First-principles data

Q: What does WC give for C15 NaPt₂ (space group Fd3̄m) (remark: doubtful)?
A: The average DOS within approximately ±0.2 eV of the Fermi level is 0.407 states/eV per atom.

Q: What does MACE-MPA-0 (machine-learned potential) give for TiSiC2 (space group P3m1) (remark: without LO-TO splitting)?
A: The top zone-centre optical mode is 636 cm^-1.

Q: What does LDA+SOC give for rock-salt BaSe (space group Fm-3m) (-1% uniaxial strain along [111])?
A: The E_strain is 0.448 meV per atom and the uniaxial tensile stress (negative in compression) is -0.404 GPa.

Task: estimate the DFT-r2SCAN result for B2 CuPd (space group Pm3̄m).
Answer: λ 0.096 and 300 K electron mean free path 34.92 nm

Q: What does DFT-PBEsol give for cubic BiLi₃?
A: The volume per atom is 18.3 Å³/atom.

Experimentally, PbS (Fm-3m) has a formation enthalpy of -100.4 kJ/mol (298 K).
Task: estimate the PET-MAD-S 1.6 (machine-learned potential) result for PbS (space group P42/mmc).
Answer: heat of formation -0.27 eV per atom

Task: estimate the DFT-PBEsol result for B2 AlCo ((001) in-plane biaxial strain of +1.6%).
Answer: volume per atom 11.5 Å³/atom

Q: What does PET-MAD-S 1.6 (machine-learned potential) give for trigonal AgAl₂Cu (space group P3m1)?
A: The lowest zone-center optical phonon frequency (negative if imaginary) is 75.02 cm^-1.